First-principles data

formula	space group	system	functional	remark	result
IGZO	#10	complex of tin substituting for gallium and an oxygen monovacancy, with its cations ordered, on the O site with 2 Ga + 2 Zn neighbours at a mean 1.99 Å, net spin 0 μB at charge +3 and 1 μB at charge +2, in a metastable form at charge +3	DFT-r2SCAN	one charge is never the lowest (negative U); the pair isn't bound at some charges; one charge would lose its carrier to a band; such values missed their lab check	Franck–Condon relaxation energy in charge state +3 after a vertical transition from charge state +2 0.92 eV; Huang–Rhys S of the final charge state +3 after a vertical transition at the geometry of charge state +2 49; effective phonon frequency ħΩ for charge state +3 in the +3/+2 configuration coordinate diagram 15 meV; Franck–Condon relaxation energy in charge state +2 after a vertical transition from charge state +3 1.30 eV; Huang–Rhys S of the final charge state +2 after a vertical transition at the geometry of charge state +3 58; effective phonon frequency ħΩ for charge state +2 in the +3/+2 configuration coordinate diagram 19 meV
Ru(0001)-(2×2) with 0.25 ML of O in hcp sites	-	C atom (bonded to H, O and 2 C) of intact adsorbed iPrOH, coverage 0.99 per nm²	RPBE ΔSCF on r2SCAN+rVV10 geometries	-	C 1s BE (vs. EF, one-point calibration to experiment) 286.43 eV
alpha-quartz silica	#154	complex of aluminum substituting for silicon and an interstitial copper atom, charge -1, spin 1/2, about C2 symmetry, nucleus: Cu with 2 O at 2.07 Å and 1 Si at 2.30 Å, part of the defect and with the most spin	DFT-HSE06	transition-metal guests' couplings missed their lab check; this charge is never the stable one; much of the isotropic part may be the PAW potential's error; the orbital term is left out, and may be large	⁶³Cu principal hyperfine coupling constant (smallest in magnitude) 3129 MHz; ⁶³Cu principal hyperfine coupling constant (intermediate in magnitude) 3140 MHz; ⁶³Cu hyperfine A-tensor eigenvalue with the largest absolute value 3261 MHz; core-polarization contribution to the isotropic hyperfine coupling constant of ⁶³Cu 22.9 MHz
clean (110) surface of molybdenum	-	reaction SiMe2(nBu)(NMe2) → SiMe2(nBu)* + NMe2* (SiMe2(nBu)(NMe2) = butyl(dimethylamino)dimethylsilane), 1.12 nm² cell, gas at 10 Pa	transition-state theory on rev-vdW-DF2//r2SCAN+rVV10	this method missed its lab check on sticking probabilities; crowded by its periodic images; with estimated vibrations	log10 of the surface reaction rate constant relative to the adsorbed state, k in s⁻¹, T = 250 °C 7.5
baddeleyite-type hafnium oxide	-	interstitial iron atom, charge 0, spin 1, about C1 symmetry, nucleus: Hf with 7 O at 2.10 to 2.24 Å and 1 Fe at 2.73 Å, 2.73 Å from the atom with the most spin	DFT-HSE06	hardly checked against measurements for such a metal; the orbital term is left out, and may be large; the isotropic part lacks core polarization	isotropic hyperfine coupling constant of ¹⁷⁷Hf -1.75 MHz; ¹⁷⁷Hf anisotropic hyperfine parameter b (A∥ = a + 2b) -2.54 MHz
hydrogen-free a-SiOC containing 9 at.% carbon (Si42C10O64 cell)	-	one NO molecule, at one cell's lowest site, centred 3.09 Å from the nearest atom of the undisturbed glass, closest contact N to O 2.87 Å	r2SCAN+rVV10	not checked against measurements; the glass is a bond-switching model; the search can miss sites where the gas takes an electron or reacts	energy of solution from the gas phase (negative if energetically favourable) -0.35 eV; zero-point energy correction to the solution energy 0.02 eV
HBr/β-Si3N4(0001) with 6.0 F nm⁻² and 6.0 NH nm⁻²	-	coverage 0.67 per nm², intact	rev-vdW-DF2//r2SCAN+rVV10	not checked against measurements	adsorption energy, negative when adsorption is favourable -0.22 eV
amorphous TiO2 with 4.1 OH/nm²	-	reaction Mo(cht)(CO)3 → Mo(cht)(CO)2* + CO (Mo(cht)(CO)3 = tricarbonyl(cycloheptatriene)molybdenum), 1.46 nm² cell	r2SCAN+rVV10	one patch of a glass that a learned potential made	Bader partial charge on the reacting O atom in the transition-state structure -1.22 e; Bader partial charge on the reacting Mo atom in the transition-state structure 1.44 e; Bader partial charge on the reacting C atom in the transition-state structure 1.08 e
4H-silicon carbide	-	complex of a carbon-on-silicon antisite and germanium substituting for silicon, 4H polytype, charge 0, Cs symmetry, local vibrational mode: the 4th highest of 4, mainly a stretch of C-C, in a phonon gap	DFT-r2SCAN	-	kinetic-energy fraction of the mode carried by the higher-contributing of 2 C atoms 1.68 Å from the defect's C 0.39; squared amplitude of the mode's normalized mass-weighted eigenvector on one C atom 1.69 Å from the defect's C 0.15; proportion of the vibrational mode's kinetic energy localised on the carbon of the defect 0.13; mode KE fraction on a C neighbor at 1.68 Å from the defect C (lower value of 2 such neighbors) 0.06
silicon	-	complex of an interstitial carbon atom and an interstitial hydrogen atom, charge 0, spin 1/2, about C1 symmetry, nucleus: Si with 4 Si at 2.33 to 2.36 Å, 3.69 Å from the atom with the most spin	r2SCAN on HSE06 geometries	-	spin density integrated over the atom's Voronoi cell 0.029 electrons
bare Cu(111)	-	reaction [C6H13S]* + Hf(NMe2)4 → NMe2* + [C6H13S]Hf(NMe2)3 (Hf(NMe2)4 = tetrakis(dimethylamido)hafnium) at a full inhibitor layer of hexanethiol (bound by HexSH → C6H13S* + ½ H2; 6.1 per nm²), less one molecule per cell,, 1.48 nm² cell	r2SCAN+rVV10	not checked against measurements; from a constrained structure, not a true saddle	energy of the transition state with respect to the separated reactants 4.79 eV; activation energy Ea referenced to the adsorbed state 5.36 eV
Al_Zr–V_O complex at the 180° (100) domain wall in orthorhombic Pca2_1 ZrO2	-	with the tetragonal pattern kept and the polar layers in register, charge +1, defect at (0, 0, 0) and (0.25, -0.25, 0.25) of the non-polar parent's cell, 3-fold O site, one defect per 51 Å² of wall	HSE06 on r2SCAN+rVV10 geometries	not checked against measurements; the defect partly reverses its neighbours; the wall slides freely from some places; the fixed cell favours places midway through a step; uncorrected for its images' field, which can attract the wall	defect-to-DW binding energy (positive means attraction) 0.149 eV
ZrO2 (amorphous)	-	one He atom, at one cell's lowest site, centred 2.38 Å from the nearest atom of the undisturbed glass, closest contact He to O 2.45 Å	r2SCAN+rVV10	not checked against measurements; a learned potential made the glass	energy of solution from the gas phase (negative if energetically favourable) 0.16 eV; zero-point energy correction to the solution energy 0.05 eV
amorphous In-Ga-Zn-O (In:Ga:Zn = 10:1:1)	-	O atom (bonded to 2 In and 1 Ga at 1.81 to 2.13 Å), defect-free, quenched sample 1	HSE06 on r2SCAN geometries	such values missed their lab check; a learned potential made the glass	¹⁷O quadrupolar coupling constant C_Q 4.91 MHz
amorphous hydrogenated silicon carbonitride (a-SiCN:H) containing 39 at.% hydrogen (Si36N22C28H54 model)	-	reaction Si-C + CH3OH → Si-OCH3 + H-C of one molecule with one Si-C bond, at one 1.9 Å bond picked as typical, with the attacked Si bonded to 1 N and 3 C, and the leaving C to 1 H and 3 Si at angles of 104°, 110° and 121° to the bond	r2SCAN+rVV10	the glass is a bond-switching model	ΔE_ZPE (free gas + empty glass → pre-reactive complex) 0.04 eV; zero-point vibrational energy (ZPVE) correction to the saddle-point energy relative to the free molecule and the gas-free glass -0.04 eV; ZPE-corrected minus uncorrected reaction energy (both measured from the free gas and the empty glass) 0.07 eV